DFT results

NbAs [I41md]
functional: r2SCAN+rVV10
E_form: -0.82 eV atom⁻¹

NaZnAlN2 [P2/m]
functional: r2SCANh
E_form: -0.72 eV atom⁻¹